DFT results

At the r2SCAN+SOC level, La2AgIn3 (P3m1) (at 4.5 GPa) shows a volume per atom of 26 Å^3/atom.

According to DFT (r2SCAN), AuSrBaSb (F-43m) has a volume per atom of 33 Å^3/atom.